First-principles data

Crystal	Space group	Theory	Closest Zr–Zr contact distance [Å]	Closest Y–Y contact distance [Å]	Distance between the nearest yttrium and zirconium atoms [Å]
Y₂Zr intermetallic	C2/m, No. 12	r2SCAN	3.15	3.25	3.31